First-principles data

compound & space group & functional & remark & formation energy [eV per atom] \\
\hline
V8Ga2C3N3 & P-3m1 & r2SCAN+D3(BJ)-ATM & - & -0.84 \\
triclinic GaCd3Pd8 & P1 & GGA-PBEsol & - & -0.40 \\
monoclinic yttrium disulfide (YS2) & P21/c & GGA-PBEsol & - & -1.86 \\
cubic Zn2Ti3N & P4132 & DFT-LDA & doubtful: it includes the strain energy of another functional's geometry & -0.95 \\
monoclinic Rh2OsFeLa4Si8 & Cm & MS1 & doubtful: it includes the strain energy of another functional's geometry & -0.72 \\
tetragonal Hg2CdSnS4 & I-4 & PET-OMAD-S (machine-learned potential) & - & -0.27 \\
tetragonal digallium pentatelluride (Ga2Te5) & I4/m & r²SCAN & - & -0.30 \\
tetragonal SnSr4S5 & I4/m & r²SCAN & - & -2.05 \\
monoclinic Pt5Rh2Mo2 & C2/m & vdW-DF2 & doubtful: it includes the strain energy of another functional's geometry & -0.09 \\
monoclinic Al2GaP2Sb & Cm & r2SCAN-L & doubtful: it includes the strain energy of another functional's geometry & -0.47 \\
trigonal Bi2NdLi3 & P-3m1 & MACE-MPA-0 (machine-learned potential) & - & -0.71 \\
monoclinic ordered BiInS0.5Te2.5 & P2/m & DFT-LDA & doubtful: it includes the strain energy of another functional's geometry & -0.21 \\